| crystal | space group | case | theory | result |
|---|---|---|---|---|
| YMoN₃ | P2₁/m | at 600 K | r2SCAN | median speed (heat carriers along the best direction) 2.8 km/s; median lifetime (heat carriers along the best direction) 5.6 ps |
| HfTiS4 | P2/m | at 300 K | r²SCAN+rVV10 | median speed (heat carriers along the worst direction) 1.8 km/s; median lifetime (heat carriers along the worst direction) 68 ps |
| Mg7NiSi4O16 | P-1 | at 300 K | r²SCAN+U | median speed (heat carriers along the worst direction) 3.1 km/s; median lifetime (heat carriers along the worst direction) 10 ps |
| TlV₃O₈ | P2₁/m | at 300 K | r2SCAN | median speed (heat carriers along the worst direction) 1.0 km/s; median lifetime (heat carriers along the worst direction) 2.2 ps |